First-principles data

formula & system & method & result \\
\hline
solid Ru(C10H14)(acac)2 (C10H14 has SMILES CC1=CCC2C=CCC1C2) & molecular crystal in the P21/c structure, primitive cell of 4 formula units & rev-vdW-DF2 & mean Ru-O bond length 2.078 Å; mean Ru-C bond length 2.203 Å; shortest intermolecular H-H contact 2.03 Å; shortest intermolecular C-H contact 2.63 Å; shortest intermolecular O-H contact 2.46 Å \\
solid Ru(C9H12)(acac)2 (C9H12 has SMILES C1=CC2CC=CC(C1)C2) & molecular crystal in the P-1 structure, primitive cell of 2 formula units & rev-vdW-DF2 & mean Ru-O bond length 2.077 Å; mean Ru-C bond length 2.197 Å; shortest intermolecular C-H contact 2.65 Å; shortest intermolecular H-H contact 2.12 Å; shortest intermolecular O-H contact 2.52 Å \\